Calculated properties

At the DFT-HSE06 level, defect complex V_O + 2 F near the heterointerface of an amorphous SiO2 film on amorphous InGaZnO4 (in the amorphous InGaZnO4, 2.2 Å away from interface 2) (remark: one site in one model; not checked against measurements) shows a total detachment energy of 2 F to free atoms at unchanged charge state 0 of 9.00 eV.